amorphous In-Ga-O with In:Ga = 1:2, O atom (neighbours Ga at 1.86 Å (which has 3 O), Ga at 1.87 Å (4 O), Ga at 2.33 Å (5 O); 3.0 Å from the defect) at an O vacancy with one H 3.7 Å away (charge 0; as H on metal; the missing O was bonded to 3 Ga; the metals nearest to the vacant site are Ga at 1.7 Å, In at 2.2 Å, In at 2.3 Å, In at 3.0 Å and Ga at 3.4 Å) / LAK on r2SCAN geometries (remark: a learned potential made the glass; this form is never the stable one in HSE06) / s-channel spin population in the atom's projector augmented-wave sphere: 0.002 electrons / p-electron spin moment of the atom within its PAW sphere: 0.038 electrons
amorphous In-Ga-Zn oxide (In:Ga:Zn = 4:2:3), In atom (neighbours O at 2.06, 2.11, 2.16, 2.18 and 2.26 Å; nearest metal In at 3.15 Å; 5.34 Å from the defect) at an O vacancy holding one H (charge 0; as H on metal; the missing O was bonded to 2 In and 1 Zn; nearest metals Zn at 1.8 Å, In at 1.8 Å, In at 3.3 Å, Ga at 3.5 Å and In at 3.5 Å) / r²SCAN (remark: a learned potential made the glass; it may ionize in a larger cell; this form is never the stable one in HSE06) / s-channel spin population in the atom's projector augmented-wave sphere: 0.003 electrons / p-electron spin moment of the atom within its PAW sphere: 0.001 electrons / d spin density integrated over the atom's PAW sphere: 0.000 electrons
a-InGaZnO4 at a low density of 4.75 g/cm³, H atom (no metal; nearest O at 2.59 and 3.43 Å; H at 0.747 Å) at an O vacancy with two H 3.0 Å away (charge +1; as H2; the missing O was bonded to 1 Ga and 2 Zn; the metals nearest to the vacant site are Ga at 1.8 Å, Zn at 2.6 Å, Zn at 2.8 Å, In at 3.1 Å and Ga at 3.7 Å) / r²SCAN (remark: a learned potential made the glass; the structure isn't a minimum in HSE06; this form is never the stable one in HSE06) / s-channel spin population in the atom's projector augmented-wave sphere: 0.001 electrons
amorphous In-Ga oxide (In:Ga = 3:1), Ga atom (neighbours O at 1.82, 1.82 and 1.95 Å; nearest metal In at 3.05 Å; 1.74 Å from the defect) with the most spin in its sphere at an O vacancy (charge +1; the missing O was bonded to 2 In and 1 Ga; nearest metals Ga at 1.7 Å, In at 2.3 Å, In at 2.4 Å, In at 3.1 Å and Ga at 3.5 Å) / r²SCAN (remark: a learned potential made the glass; this form is never the stable one in HSE06) / s-channel spin population in the atom's projector augmented-wave sphere: 0.090 electrons / p-electron spin moment of the atom within its PAW sphere: 0.107 electrons / d spin density integrated over the atom's PAW sphere: 0.006 electrons
amorphous Ga-Zn oxide (Ga:Zn = 1:2), Ga atom (neighbours O at 1.86, 1.88 and 1.95 Å; nearest metal Zn at 2.93 Å; 1.71 Å from the defect) with the most spin in its sphere at an O vacancy with one H 2.1 Å away (charge 0; as H on metal; the missing O was bonded to 1 Ga and 3 Zn; the metals nearest to the vacant site are Ga at 1.7 Å, Zn at 2.1 Å, Zn at 2.4 Å, Zn at 2.4 Å and Zn at 3.3 Å) / HSE06 on r2SCAN geometries (remark: a learned potential made the glass; it may ionize in a larger cell; this form is never the stable one in HSE06) / s-channel spin population in the atom's projector augmented-wave sphere: 0.151 electrons / p-electron spin moment of the atom within its PAW sphere: 0.100 electrons / d spin density integrated over the atom's PAW sphere: 0.006 electrons
amorphous In-Zn-O with In:Zn = 5:1, In atom (neighbours O at 2.18, 2.24, 2.28, 2.34, 2.39 and 2.54 Å; H at 1.82 Å; nearest metal In at 3.26 Å; 1.82 Å from the defect) at an O vacancy with one H 2.3 Å away (charge 0; as H on metal; the missing O was bonded to 3 In; the metals nearest to the vacant site are In at 1.9 Å, In at 2.1 Å, In at 2.2 Å, In at 2.9 Å and In at 3.3 Å) / r²SCAN (remark: a learned potential made the glass; it may ionize in a larger cell; this form is never the stable one in HSE06) / s-channel spin population in the atom's projector augmented-wave sphere: 0.006 electrons / p-electron spin moment of the atom within its PAW sphere: 0.007 electrons / d spin density integrated over the atom's PAW sphere: 0.003 electrons
amorphous In-Ga-Zn-O (In:Ga:Zn = 5:1:6), H atom (neighbours Zn at 1.72 Å (which has 3 O), Zn at 1.79 Å (3 O); nearest O at 2.59 and 2.70 Å) at an O vacancy holding one H (charge 0; as H on metal; the missing O was bonded to 1 In, 1 Ga and 2 Zn; nearest metals Ga at 1.6 Å, In at 2.0 Å, Zn at 2.6 Å, Zn at 2.7 Å and Zn at 2.7 Å) / LAK on r2SCAN geometries (remark: a learned potential made the glass; it may ionize in a larger cell; this form is never the stable one in HSE06) / s-channel spin population in the atom's projector augmented-wave sphere: 0.026 electrons
amorphous In-Ga-Zn oxide (In:Ga:Zn = 1:3:2), O atom (neighbours Ga at 1.82 Å (which has 3 O), Ga at 1.89 Å (4 O), Zn at 2.00 Å (3 O); 2.74 Å from the defect) with the most spin in its sphere at an O vacancy with one H 4.2 Å away (charge 0; as H on metal; the missing O was bonded to 2 In and 1 Ga; the metals nearest to the vacant site are Ga at 1.9 Å, Zn at 1.9 Å, Zn at 2.3 Å, In at 3.1 Å and Ga at 3.8 Å) / LAK on r2SCAN geometries (remark: a learned potential made the glass; this form is never the stable one in HSE06) / s-channel spin population in the atom's projector augmented-wave sphere: 0.008 electrons / p-electron spin moment of the atom within its PAW sphere: 0.103 electrons
amorphous In-Ga-Zn-O (In:Ga:Zn = 2:1:3), In atom (neighbours O at 2.03, 2.10, 2.30 and 2.44 Å; nearest metal In at 2.99 Å; 1.72 Å from the defect) with the most spin in its sphere at an O vacancy with one H 2.1 Å away (charge 0; as H on metal; the missing O was bonded to 2 In, 1 Ga and 1 Zn; the metals nearest to the vacant site are In at 1.7 Å, In at 1.8 Å, Ga at 2.5 Å, Zn at 2.6 Å and Zn at 3.2 Å) / r²SCAN (remark: a learned potential made the glass; this form is never the stable one in HSE06) / s-channel spin population in the atom's projector augmented-wave sphere: 0.071 electrons / p-electron spin moment of the atom within its PAW sphere: 0.085 electrons / d spin density integrated over the atom's PAW sphere: 0.012 electrons
amorphous In-Zn-O with In:Zn = 2:1, In atom (neighbours O at 2.09, 2.13 and 2.15 Å; H at 2.02 Å; nearest metal Zn at 2.96 Å; 1.73 Å from the defect) with the most spin in its sphere at an O vacancy with one H 2.7 Å away (charge 0; as H on metal; the missing O was bonded to 3 In; the metals nearest to the vacant site are In at 1.7 Å, Zn at 2.4 Å, In at 2.5 Å, Zn at 2.5 Å and Zn at 3.2 Å) / HSE06 on r2SCAN geometries (remark: a learned potential made the glass; the structure isn't a minimum in HSE06; it may ionize in a larger cell; this form is never the stable one in HSE06) / s-channel spin population in the atom's projector augmented-wave sphere: 0.124 electrons / p-electron spin moment of the atom within its PAW sphere: 0.102 electrons / d spin density integrated over the atom's PAW sphere: 0.006 electrons
amorphous In-Ga-Zn oxide (In:Ga:Zn = 3:1:1), Ga atom (neighbours O at 1.84, 1.90 and 1.91 Å; nearest metal In at 3.03 Å; 1.87 Å from the defect) with the most spin in its sphere at an O vacancy with one H 2.2 Å away (charge 0; as H on metal; the missing O was bonded to 2 In and 1 Ga; the metals nearest to the vacant site are In at 1.7 Å, Ga at 1.9 Å, In at 2.9 Å, Zn at 3.2 Å and In at 3.4 Å) / HSE06 on r2SCAN geometries (remark: a learned potential made the glass; it may ionize in a larger cell; this form is never the stable one in HSE06) / s-channel spin population in the atom's projector augmented-wave sphere: 0.061 electrons / p-electron spin moment of the atom within its PAW sphere: 0.066 electrons / d spin density integrated over the atom's PAW sphere: 0.010 electrons
amorphous Ga-Zn-O with Ga:Zn = 5:1, Ga atom (neighbours O at 1.83, 1.84, 1.86 and 1.87 Å; nearest metal Ga at 3.06 Å; 2.59 Å from the defect) at interstitial H (charge 0; as unbonded H; nearest metals Zn at 2.4 Å, Ga at 2.6 Å, Ga at 2.7 Å, Ga at 2.7 Å and Ga at 2.8 Å) / r²SCAN (remark: a learned potential made the glass; this form is never the stable one in HSE06) / s-channel spin population in the atom's projector augmented-wave sphere: -0.002 electrons / p-electron spin moment of the atom within its PAW sphere: -0.003 electrons / d spin density integrated over the atom's PAW sphere: 0.001 electrons
amorphous In-Ga-Zn-O (In:Ga:Zn = 3:1:2), Ga atom (neighbours O at 1.85, 1.94, 1.97, 1.99 and 2.04 Å; nearest metal Ga at 2.84 Å; 4.25 Å from the defect) at an O vacancy with one H 3.6 Å away (charge 0; as H on metal; the missing O was bonded to 3 In and 1 Ga; the metals nearest to the vacant site are Zn at 1.7 Å, Ga at 1.8 Å, In at 2.5 Å, Zn at 2.9 Å and Zn at 3.5 Å) / HSE06 on r2SCAN geometries (remark: a learned potential made the glass; this form is never the stable one in HSE06) / s-channel spin population in the atom's projector augmented-wave sphere: 0.002 electrons / p-electron spin moment of the atom within its PAW sphere: 0.002 electrons / d spin density integrated over the atom's PAW sphere: 0.000 electrons
amorphous In-Ga-Zn-O (In:Ga:Zn = 2:3:1), O atom (neighbours Ga at 1.82 Å (which has 3 O), Zn at 2.00 Å (4 O), In at 2.11 Å (5 O); 2.86 Å from the defect) at an O vacancy holding one H (charge 0; as H on metal; the missing O was bonded to 1 In, 2 Ga and 1 Zn; nearest metals Ga at 1.9 Å, Zn at 2.1 Å, Ga at 2.5 Å, In at 2.7 Å and Ga at 3.3 Å) / HSE06 on r2SCAN geometries (remark: a learned potential made the glass; it may ionize in a larger cell; this form is never the stable one in HSE06) / s-channel spin population in the atom's projector augmented-wave sphere: 0.006 electrons / p-electron spin moment of the atom within its PAW sphere: 0.034 electrons
amorphous In-Ga-Zn-O (In:Ga:Zn = 1:2:1), Zn atom (neighbours O at 1.90, 1.93, 2.01 and 2.13 Å; nearest metal Ga at 2.96 Å; 6.19 Å from the defect) at an O vacancy holding one H (charge 0; as H on metal; the missing O was bonded to 1 In and 2 Ga; nearest metals Ga at 1.8 Å, Ga at 2.3 Å, Ga at 3.1 Å, In at 3.4 Å and Ga at 3.5 Å) / LAK on r2SCAN geometries (remark: a learned potential made the glass; this form is never the stable one in HSE06) / s-channel spin population in the atom's projector augmented-wave sphere: 0.003 electrons / p-electron spin moment of the atom within its PAW sphere: 0.003 electrons / d spin density integrated over the atom's PAW sphere: 0.003 electrons
amorphous In-Ga-Zn-O (In:Ga:Zn = 3:2:1), Ga atom (neighbours O at 1.82, 1.86 and 2.00 Å; nearest metal Zn at 2.55 Å; 1.9 Å from the defect) with the most spin in its sphere at an O vacancy holding one H (charge 0; as H on metal; the missing O was bonded to 1 In, 1 Ga and 2 Zn; nearest metals Zn at 1.9 Å, Ga at 1.9 Å, Zn at 2.4 Å, In at 2.4 Å and Ga at 2.6 Å) / HSE06 on r2SCAN geometries (remark: a learned potential made the glass; this form is never the stable one in HSE06) / s-channel spin population in the atom's projector augmented-wave sphere: 0.104 electrons / p-electron spin moment of the atom within its PAW sphere: 0.126 electrons / d spin density integrated over the atom's PAW sphere: 0.011 electrons
amorphous In-Ga-Zn oxide (In:Ga:Zn = 2:1:1), In atom (neighbours O at 2.11, 2.12, 2.14, 2.16 and 2.36 Å; nearest metal Ga at 2.98 Å; 2.35 Å from the defect) at an O vacancy with one H 2.3 Å away (charge 0; as H on metal; the missing O was bonded to 4 In; the metals nearest to the vacant site are In at 1.9 Å, In at 2.3 Å, In at 2.6 Å, In at 2.8 Å and In at 3.5 Å) / r²SCAN (remark: a learned potential made the glass; this form is never the stable one in HSE06) / s-channel spin population in the atom's projector augmented-wave sphere: 0.007 electrons / p-electron spin moment of the atom within its PAW sphere: 0.009 electrons / d spin density integrated over the atom's PAW sphere: 0.004 electrons
amorphous Ga-Zn-O with Ga:Zn = 1:5, Zn atom (neighbours O at 1.94, 1.96 and 2.02 Å; nearest metal Zn at 2.54 Å; 2.83 Å from the defect) at an O vacancy holding one H (charge 0; as H on metal; the missing O was bonded to 2 Ga and 1 Zn; nearest metals Ga at 1.9 Å, Ga at 2.1 Å, Zn at 2.5 Å, Zn at 2.8 Å and Zn at 2.8 Å) / HSE06 on r2SCAN geometries (remark: a learned potential made the glass; it may ionize in a larger cell; this form is never the stable one in HSE06) / s-channel spin population in the atom's projector augmented-wave sphere: 0.050 electrons / p-electron spin moment of the atom within its PAW sphere: 0.055 electrons / d spin density integrated over the atom's PAW sphere: 0.017 electrons
amorphous Ga-Zn-O with Ga:Zn = 2:1, H atom (neighbours Zn at 1.75 Å (which has 4 O); nearest O at 2.53 and 2.64 Å; H at 0.922 Å) at an O vacancy holding two H (charge +1; as H2; the missing O was bonded to 2 Ga and 2 Zn; nearest metals Ga at 2.2 Å, Ga at 2.3 Å, Zn at 2.3 Å, Zn at 2.4 Å and Zn at 3.4 Å) / HSE06 on r2SCAN geometries (remark: a learned potential made the glass; this form is never the stable one in HSE06) / s-channel spin population in the atom's projector augmented-wave sphere: 0.046 electrons
amorphous Ga2O3, O atom (neighbours Ga at 1.85 Å (which has 4 O), Ga at 1.88 Å (4 O), Ga at 1.88 Å (2 O); 2.6 Å from the defect) at an O vacancy holding one H (charge 0; as H on metal; the missing O was bonded to 3 Ga; nearest metals Ga at 1.9 Å, Ga at 2.2 Å, Ga at 2.3 Å, Ga at 3.0 Å and Ga at 3.5 Å) / r²SCAN (remark: a learned potential made the glass; this form is never the stable one in HSE06) / s-channel spin population in the atom's projector augmented-wave sphere: 0.009 electrons / p-electron spin moment of the atom within its PAW sphere: 0.046 electrons
amorphous In-Ga-Zn-O (In:Ga:Zn = 1:1:2), H atom (neighbours Ga at 1.79 Å (which has 3 O), In at 1.92 Å (4 O); nearest O at 2.75 and 2.82 Å) at an O vacancy holding one H (charge 0; as H on metal; the missing O was bonded to 1 In, 1 Ga and 1 Zn; nearest metals In at 2.0 Å, Zn at 2.2 Å, Ga at 2.4 Å, Zn at 3.1 Å and Zn at 3.2 Å) / LAK on r2SCAN geometries (remark: a learned potential made the glass; it may ionize in a larger cell; this form is never the stable one in HSE06) / s-channel spin population in the atom's projector augmented-wave sphere: 0.000 electrons
amorphous In-Ga-Zn-O (In:Ga:Zn = 4:1:1), In atom (neighbours O at 2.04, 2.08, 2.15, 2.17 and 2.19 Å; nearest metal Ga at 2.99 Å; 4.38 Å from the defect) at an O vacancy with one H 3.5 Å away (charge 0; as H on metal; the missing O was bonded to 2 In, 1 Ga and 1 Zn; the metals nearest to the vacant site are Zn at 1.9 Å, In at 1.9 Å, Zn at 2.7 Å, In at 2.7 Å and In at 3.5 Å) / HSE06 on r2SCAN geometries (remark: a learned potential made the glass; it may ionize in a larger cell; this form is never the stable one in HSE06) / s-channel spin population in the atom's projector augmented-wave sphere: 0.002 electrons / p-electron spin moment of the atom within its PAW sphere: 0.001 electrons / d spin density integrated over the atom's PAW sphere: 0.000 electrons
amorphous In-Ga-Zn-O (In:Ga:Zn = 1:3:6), H atom (neighbours Zn at 1.56 Å (which has 3 O), Zn at 1.75 Å (2 O); nearest O at 2.81 and 2.85 Å) at an O vacancy holding one H (charge 0; as H on metal; the missing O was bonded to 1 Ga and 3 Zn; nearest metals Zn at 1.5 Å, Zn at 1.9 Å, Zn at 2.3 Å, Ga at 2.5 Å and In at 3.6 Å) / LAK on r2SCAN geometries (remark: a learned potential made the glass; it may ionize in a larger cell; this form is never the stable one in HSE06) / s-channel spin population in the atom's projector augmented-wave sphere: 0.014 electrons
amorphous In-Ga oxide (In:Ga = 2:1), In atom (neighbours O at 2.05, 2.07, 2.25, 2.33, 2.42 and 2.45 Å; nearest metal Ga at 3.09 Å; 3.94 Å from the defect) at an O vacancy (charge +1; the missing O was bonded to 2 In and 1 Ga; nearest metals Ga at 1.8 Å, In at 2.1 Å, In at 2.3 Å, In at 3.2 Å and Ga at 3.3 Å) / r²SCAN (remark: a learned potential made the glass; the structure isn't a minimum in HSE06; it may ionize in a larger cell; this form is never the stable one in HSE06) / s-channel spin population in the atom's projector augmented-wave sphere: 0.005 electrons / p-electron spin moment of the atom within its PAW sphere: 0.000 electrons / d spin density integrated over the atom's PAW sphere: 0.001 electrons